* CdInPSe [R3m]: WC atomic volume 27.0 Å³ per atom
* Y2ZnSn [P21/m]: PET-OMat-S (machine-learned potential) formation energy -0.58 eV atom⁻¹
* Sc3Zr [P4/mmm], (110) surface, 11.3 Å film: r²SCAN mean nearest-neighbor separation 3.091 Å, slab thickness between the outermost nuclei 8.990 Å, minimum interatomic distance 2.992 Å
* HfSnO₄ [P4̄2₁m], substitutional Ga on the Sn site (Ga_Sn), sublattice concentration 1/4: RS-DDH (remark: doubtful) net magnetic moment of the simulation cell (spin only) 1 μ_B